Calculated properties

crystal & method & remark & result \\
\hline
protolytic elimination of HCl from MoOCl₂I₂ + HI to form MoOClI₃ in the gas phase & r²SCAN-D4//ωB97X-D3(BJ) & the same calculation in ωB97M-V missed its lab check on transition metals' reaction enthalpies & reaction enthalpy at 298 K -3.1 kJ/mol \\
protolytic elimination of HI from Hf(NH₂)₂I₂ + NH₃ to form Hf(NH₂)₃I in the gas phase & ωB97M-V//ωB97X-D3(BJ) & this method missed its lab check on transition metals' reaction enthalpies & reaction enthalpy at 298 K 72.6 kJ/mol; Gibbs energy of reaction at 100 °C and 1 bar 73.8 kJ/mol; Gibbs energy of reaction at 200 °C and 1 bar 73.2 kJ/mol; Gibbs energy of reaction at 300 °C and 1 bar 72.2 kJ/mol; Gibbs energy of reaction at 400 °C and 1 bar 71.0 kJ/mol \\
protolytic elimination of HCl from ZrCl₄ + CH₃SH to form Zr(CH₃S)Cl₃ in the gas phase & r²SCAN-D4//ωB97X-D3(BJ) & the same calculation in ωB97M-V missed its lab check on transition metals' reaction enthalpies & reaction enthalpy at 298 K 60.2 kJ/mol \\
gas-phase protolytic ligand exchange between Ga(C₂H₅)₃ and CH₃C(O)OH forming Ga(CH₃C(O)O)(C₂H₅)₂ and C₂H₆ & ωB97M-V//ωB97X-D3(BJ) & - & reaction enthalpy at 298 K -169.5 kJ/mol; Gibbs energy of reaction at 100 °C and 1 bar -155.9 kJ/mol; Gibbs energy of reaction at 200 °C and 1 bar -152.5 kJ/mol; Gibbs energy of reaction at 300 °C and 1 bar -149.0 kJ/mol; Gibbs energy of reaction at 400 °C and 1 bar -145.5 kJ/mol \\
gas-phase ligand exchange Ru(MeCp)2 + AlCl3 → Ru(MeCp)Cl + Al(MeCp)Cl2 & r²SCAN-D4//ωB97X-D3(BJ) & not checked against measurements & reaction enthalpy at 298 K 229.8 kJ/mol \\
the gas-phase ligand exchange SiHBr3 + SiH4 → SiH2Br2 + SiH3Br & CCSD(T)//ωB97X-D3(BJ) & not checked against measurements & reaction enthalpy at 298 K 2.0 kJ/mol \\
gas-phase ligand exchange AlF3 + Si(CH3)3(N(CH3)2) → Al(N(CH3)2)F2 + SiF(CH3)3 & PW6B95-D3(BJ)//ωB97X-D3(BJ) & not checked against measurements & reaction enthalpy at 298 K -21.4 kJ/mol \\
the gas-phase ligand exchange HfCl4 + Ga(CH3)3 → Hf(CH3)Cl3 + Ga(CH3)2Cl & PBE0-D3(BJ)//ωB97X-D3(BJ) & not checked against measurements & reaction enthalpy at 298 K 32.9 kJ/mol \\
protolytic elimination of HF from WOF₄ + CH₃SH to form WO(CH₃S)F₃ in the gas phase & PBE0-D3(BJ)//ωB97X-D3(BJ) & the same calculation in ωB97M-V missed its lab check on transition metals' reaction enthalpies & reaction enthalpy at 298 K 43.0 kJ/mol \\
protolytic elimination of HBr from MoO₂BrF + HF to form MoO₂F₂ in the gas phase & r²SCAN-D4//ωB97X-D3(BJ) & the same calculation in ωB97M-V missed its lab check on transition metals' reaction enthalpies & reaction enthalpy at 298 K -1.2 kJ/mol \\
protolytic elimination of HCl from BCl₂OCH₃ + CH₃OH to form BCl(OCH₃)₂ in the gas phase & PBE0-D3(BJ)//ωB97X-D3(BJ) & - & reaction enthalpy at 298 K -50.1 kJ/mol \\
vapor-phase ligand metathesis of ReF₆ with AlH(CH₃)₂ giving ReHF₅ and Al(CH₃)₂F & r²SCAN-D4//ωB97X-D3(BJ) & not checked against measurements; strong spin-orbit coupling is left out & reaction enthalpy at 298 K -94.2 kJ/mol \\